Simulation summary

crystal  symmetry  case  theory  result
Ta0.75Nb2.25Sn  Pm-3n  randomly mixed alloy  r2SCAN  mixing energy 0.1 meV/atom; interaction parameter 0.001 eV per shared site; net spin moment 0.00 μB/atom; density 10.33 g/cm³; volume above Vegard's law 0.0 %
Cu2ZnSiSe1.5S2.5  Pmn21  random alloy  r2SCAN  mixing energy 8.0 meV/atom; interaction parameter 0.069 eV per shared site; density 4.56 g/cm³; volume above Vegard's law -0.1 %
Ga0.5Fe0.5N  F-43m  randomly mixed alloy  r2SCAN  mixing energy 70.0 meV/atom; interaction parameter 0.560 eV per shared site; density 5.62 g/cm³; volume above Vegard's law 1.7 %
MgZnTe (Mg content 48.9%)  F-43m  randomly mixed alloy  r2SCAN+rVV10  mixing energy 16.6 meV/atom; interaction parameter 0.133 eV per shared site; density 4.69 g/cm³; volume above Vegard's law 0.0 %
Lu2RuSnO7  Fd-3m  randomly mixed alloy  r2SCAN  mixing energy 8.2 meV/atom; interaction parameter 0.180 eV per shared site; net spin moment 0.00 μB/atom; density 8.60 g/cm³; volume above Vegard's law 0.0 %
SrIn1.75Y0.25O4  Pnma  random alloy  r2SCAN  mixing energy 7.4 meV/atom; interaction parameter 0.238 eV per shared site; density 6.60 g/cm³; volume above Vegard's law 0.1 %
Ga0.65In0.35TaO4  P2/c  randomly mixed alloy  r2SCAN  mixing energy 12.5 meV/atom; interaction parameter 0.330 eV per shared site; density 8.23 g/cm³; volume above Vegard's law 0.1 %
Cr2.5V2.5Si3  I4/mcm  randomly mixed alloy  r2SCAN  mixing energy 0.5 meV/atom; interaction parameter 0.003 eV per shared site; density 5.61 g/cm³; volume above Vegard's law 1.1 %
Nb0.25Mo0.75Pt  Pmma  random alloy  r2SCAN  mixing energy -11.2 meV/atom; interaction parameter -0.119 eV per shared site; net spin moment 0.00 μB/atom; density 15.67 g/cm³; volume above Vegard's law -0.2 %
Cu2Zn0.75Fe0.25SnS4  I-42m  randomly mixed alloy  r2SCAN  mixing energy -0.3 meV/atom; interaction parameter -0.013 eV per shared site; net spin moment 0.00 μB/atom; density 4.59 g/cm³; volume above Vegard's law 0.0 %
Co2MnGe0.75Ga0.25  Fm-3m  randomly mixed alloy  r2SCAN  mixing energy -5.5 meV/atom; interaction parameter -0.118 eV per shared site; net spin moment 1.21 μB/atom; density 8.86 g/cm³; volume above Vegard's law -0.1 %
Co21Ga1.5Cr0.5B6  Fm-3m  random alloy  r2SCAN  mixing energy -1.4 meV/atom; interaction parameter -0.108 eV per shared site; net spin moment 0.88 μB/atom; density 8.48 g/cm³; volume above Vegard's law -0.1 %
NiW0.5Mo0.5O4  P2/c  randomly mixed alloy  r2SCAN+U  mixing energy -0.1 meV/atom; interaction parameter -0.003 eV per shared site; net spin moment 0.00 μB/atom; density 6.81 g/cm³; volume above Vegard's law -0.1 %
SnSSe (Se content 37.5%)  Pnma  randomly mixed alloy  r2SCAN+rVV10  mixing energy 3.9 meV/atom; interaction parameter 0.034 eV per shared site; density 5.45 g/cm³; volume above Vegard's law 0.4 %
Co0.25Zn0.75PtF6  R-3  randomly mixed alloy  r2SCAN+U  mixing energy 0.1 meV/atom; interaction parameter 0.003 eV per shared site; net spin moment 0.09 μB/atom; density 6.29 g/cm³; volume above Vegard's law 0.1 %
Sc(Ru0.25Mn0.75)2  P6_3/mmc  randomly mixed alloy  r2SCAN  mixing energy -52.9 meV/atom; interaction parameter -0.423 eV per shared site; density 5.99 g/cm³; volume above Vegard's law -0.9 %